Calculated properties

Calculations on the complex formed by Ga incorporated on the Hf sublattice and C incorporated on the O sublattice in HfZrO4 (HZO) (Pc) (polar orthorhombic phase, Hf and Zr in alternate (001) planes, charge +3, at a 3-fold site of O, C1 symmetry, local vibrational mode: the 4th highest of 4) with r2SCAN (remark: its lab check passed, but had no case like this; the structure may be metastable in r2SCAN; may lie within the host's longitudinal optical band) yield a harmonic wavenumber of 809 cm-1 and a harmonic wavenumber (¹³C in place of ¹²C at the defect's C) of 805 cm-1.